## Sc5Co4Ni (P4/mmm)
PET-OMat-S (machine-learned potential) results
atomic volume: 15.4 Å³/atom

## Ca2Zn2SeTe3 (Cm)
LDA results
remark: doubtful: it includes the strain energy of another functional's geometry
E_f: -0.94 eV per atom

## Mg6Ir2Cu (P-3m1)
PET-OMAD-S (machine-learned potential) results
atomic volume: 16.4 Å³/atom

## AgCuGa2Se4 (I-42m)
evGW0@r²SCAN results
theoretical direct band gap: 0.561 eV

## FrKI2 (R-3m)
GGA-PBEsol results
ΘD (elastic): 97.31 K

## AgCu5 (P4/mmm), +1.5% uniaxial strain along [110]
GGA-PBEsol results
lowest zone-centre optic mode frequency (negative when imaginary): 82.82 1/cm

## YZr2Rh2Pt (I4/mmm)
PET-MAD-S 1.6 (machine-learned potential) results
incompressibility: 124 GPa

## AlGa3P2Sb2 (C2), -3% biaxial strain parallel to (100), zero out-of-plane strain
r²SCAN results
theoretical direct band gap: 1.586 eV